Compound & System & Theory & Remark & Result \\
\hline
Bi on Nb's site in amorphous Ni60Nb40 & mean over sites & DFT (r2SCAN) & not checked against measurements; a learned potential made the glass; only 2 sites gave a value; sites were chosen for an easy hop of the host's atom & barrier to jump into a neighbouring Nb vacancy 0.37 eV \\
substitutional La on the Nb site in amorphous NbN & averaged over sites & RPBE on r²SCAN geometries & not checked against measurements; a learned potential made the glass; only 2 sites gave a value; sites were chosen for an easy hop of the host's atom & barrier to jump into a neighbouring Nb vacancy 0.69 eV; ΔE$_{a}$ vs Nb self-diffusion, vacancy hop (barrier difference − binding) -1.41 eV \\